When Mn₃PdO₈ (R-3m) is calculated with r²SCAN+U+rVV10 (remark: without LO-TO splitting), the highest Γ-point phonon frequency is 621 1/cm.

We ran HSE06 + SOC on electron transport in Ba₃Sc₄O₉ (R-3) and found that its highest power factor normalised by the relaxation time at 300 K is 17 ×10¹⁰ W/(m K² s), its highest power factor normalised by the relaxation time at 600 K is 24 ×10¹⁰ W/(m K² s) and its highest power factor normalised by the relaxation time at 900 K is 26 ×10¹⁰ W/(m K² s).

We ran r²SCAN + SOC on free holes in Mg₃MoO₆ (R3) and found that its highest power factor normalised by the relaxation time at 300 K is 17 ×10¹⁰ W/(m K² s), its highest power factor normalised by the relaxation time at 600 K is 27 ×10¹⁰ W/(m K² s) and its highest power factor normalised by the relaxation time at 900 K is 26 ×10¹⁰ W/(m K² s).

We ran HSE06 + SOC on electron transport in Ca₃SiO (Pm-3m) and found that its highest power factor normalised by the relaxation time at 300 K is 4.7 ×10¹⁰ W/(m K² s), its highest power factor normalised by the relaxation time at 600 K is 12 ×10¹⁰ W/(m K² s) and its highest power factor normalised by the relaxation time at 900 K is 22 ×10¹⁰ W/(m K² s).

When SrAg₂GeSeS₃ (P1) is calculated with DFT (r2SCAN), the maximum polar-mode LO frequency ω_LO is 403 1/cm.

When electron transport in K₂Sn(OH)₆ (R-3) is calculated with r²SCAN + SOC, the thermoelectric power (TEP) at 600 K with doping of 1e+18 per cubic centimetre is -476 μV K⁻¹, the thermoelectric power (TEP) at 600 K with doping of 1e+19 per cubic centimetre is -281 μV K⁻¹ and the thermoelectric power (TEP) at 600 K with doping of 1e+20 per cubic centimetre is -112 μV K⁻¹.

We ran DFT (r2SCAN) on dolomite-type BaSn(BO₃)₂ (at a temperature of 300 K) and found that its κ_lat is 4.3 W/m·K, its κ_L (isotopically pure) is 4.3 W/m·K, its κ_lat (grain size 100 nm) is 3.1 W/m·K, its lattice thermal diffusivity is 2.1 mm²/s, its volumetric specific heat at constant volume is 2.08 MJ/(m³ K) and its heat-capacity-weighted mean anharmonic linewidth relative to frequency (%) is 2.3. In experiments on it, the thermal conductivity is 5.3 W/(m K) (dolomite type, ceramic).

We ran r²SCAN + SOC on PbSn₃Te₄ (Pm-3m) (remark: The undoped crystal's own electrons and holes change the coefficient by 10 μV/K or more up to 10¹⁹ per cm³ at 300 K, up to 10¹⁹ at 600 K and up to 10²⁰ at 900 K, and the second set's often at heavier doping and lower temperature too. Those values hang on the overlap, and on giving electrons and holes the same relaxation time. r2SCAN can close a real gap. HSE06 gives these bands no gap) and found that its intrinsic electrical conductivity divided by the relaxation time at 300 K is 3.5 ×10¹⁸ per Ω m s, its intrinsic electrical conductivity divided by the relaxation time at 600 K is 5.4 ×10¹⁸ per Ω m s and its intrinsic electrical conductivity divided by the relaxation time at 900 K is 9.2 ×10¹⁸ per Ω m s.

We ran DFT (r2SCAN) on La5B4N9 (Pbcm) (at 600 K) and found that its frequency at 50% cumulative lattice thermal conductivity is 51 1/cm and its frequency at 90% cumulative lattice thermal conductivity is 187 1/cm.

When InSbS3 (Pnma) (at 300 K) is calculated with r²SCAN+rVV10, the cubic-to-harmonic force ratio in percent at classical thermal displacements is 17, the percentage contribution of four-phonon processes to the scattering of heat-carrying phonons is 10 and the Wigner coherence term as a percentage of total κ_L is 17.

We ran DFT (r2SCAN) on Y₂RhIrAl (Imm2) and found that its superconducting transition temperature for μ* = 0.10 is 2.0 K and its superconducting transition temperature for μ* = 0.16 is 0.67 K.

We ran DFT (r2SCAN) on Cu₄PtO₅ (P2/m) and found that its vibrational free energy at 50 K is 62 meV atom⁻¹, its vibrational free energy at 100 K is 61 meV atom⁻¹, its vibrational free energy at 200 K is 51 meV atom⁻¹, its vibrational free energy at 298 K is 33 meV atom⁻¹, its vibrational free energy at 600 K is -57 meV atom⁻¹ and its vibrational free energy at 1000 K is -233 meV atom⁻¹.